Simulation summary

Ga3AlAsSb3 (space group P3m1); DFT (PBEsol); density of states N(E) averaged over approximately EF ± 0.2 eV: 0.036 states/eV per atom
Mg6SnO7 (space group R-3m); DFT (PBE); average electron effective mass: 0.76 mₑ
ordered Ga0.5Al0.5N (space group P3m1), +1.5% biaxial strain parallel to (0001); HSE06@PBE; theoretical band gap: 4.02 eV
AgSn2As2 (space group R-3m); AM05; density of states N(E) averaged over approximately EF ± 0.2 eV: 0.354 states/eV per atom
Ti2VMn2Zn3 (space group Amm2), +2% biaxial strain in the (001) plane; DFT (PBEsol) (remark: doubtful); V/N: 13.7 Å3/atom
MnCoPdNi (space group Pmm2), +3% biaxial strain parallel to (001); DFT (PBEsol); longest Mn bond length in the first coordination shell: 2.715 angstrom; strain perpendicular to the (001) plane: -1.844 %
ordered Sn0.4375Si0.5625 (space group R3m), -4.5% biaxial strain parallel to (0001); DFT (PBEsol); V/N: 24.4 Å3/atom
6H-SiC, initial space group P63mc; MACE-MPA-0 (machine-learned potential); formation energy from the elements: -0.28 eV per atom; vs lab value: formation enthalpy = -63.5 kJ/mol (6H)
hexagonal InGaO3 (space group P63/mmc), +1.5% [0001] uniaxial strain; DFT (LDA) (remark: doubtful); hole conductivity effective mass (directional harmonic mean): 1.688 mₑ
VSSe (space group P3m1); DFT (r2SCAN) (remark: doubtful); net spin moment: 0.30 μB/atom
rock salt LaN; AM05; theoretical band gap: 0.00 eV
ordered In0.2Ga0.8N (space group R3m); DFT (LDA); theoretical smallest direct gap: 0.775 eV; vs lab value: In0.2Ga0.8N (alloy, P63mc): band gap = 2.4 eV (film, 298 K, n-type, corrected for Fermi energy using interpolated electron mass, resonant Raman scattering)